Calculated properties

Compound	Space group	System	Theory	Remark	Result
Pb2ZrTiO6	#160	In_{Pb} (site 2 of 2), site fraction 1/8	DD-r2SCANH	-	theoretical HOMO-LUMO energy gap ΔE_HL 1.805 eV; net spin magnetisation per cell 1 μB; largest atomic spin magnetic moment 0.259 μB
Ga5N2PAs2	Cm	neutral N vacancy (site 1 of 2), 30-atom cell	HSE06	-	theoretical HOMO-LUMO energy gap ΔE_HL 0.000 eV
ReO3-type WO3	-	Cd_{W}, site fraction 1/8	LDA	-	theoretical HOMO-LUMO energy gap ΔE_HL 0.000 eV
In7P2As2Sb3	#119	-	r²SCAN	-	theoretical HOMO-LUMO energy gap ΔE_HL 0.000 eV
Sr3V2O8	#166	Sn_{V}, doped with 25% tin	GGA-PBEsol	doubtful: the cell's symmetry or starting geometry may have kept it from a lower structure	theoretical HOMO-LUMO energy gap ΔE_HL 0.000 eV
CuAs3O8	#12	Hg_{Cu}, site fraction 1/4	SCAN+rVV10	-	theoretical HOMO-LUMO energy gap ΔE_HL 0.000 eV
α-Ga2O3	R-3c	Re substituting for Ga, 1 in 16	HSE06	-	theoretical HOMO-LUMO energy gap ΔE_HL 0.364 eV; net spin magnetisation per cell 2.001 μB
InGaSeTe	#160	neutral v_{In} (next to 1 Ga and 3 Te), 32-atom host supercell	HSE06+D3(BJ)	-	theoretical HOMO-LUMO energy gap ΔE_HL 0.000 eV
CuGaSi2O6	#146	-	HSEsol	-	theoretical HOMO-LUMO energy gap ΔE_HL 2.418 eV
In3Ga2As2Sb3	#160	Te_{As} (next to 4 In), site fraction 1/8	LDA	-	theoretical HOMO-LUMO energy gap ΔE_HL 0.000 eV
KPF6	R-3	O substituting for F, 16.7% O	CAM-B3LYP	-	theoretical HOMO-LUMO energy gap ΔE_HL 7.169 eV; net spin magnetisation per cell 1 μB; largest atomic spin magnetic moment 0.751 μB
ordered Hg0.25Zn0.75O	#31	-	HSE06	-	theoretical HOMO-LUMO energy gap ΔE_HL 1.230 eV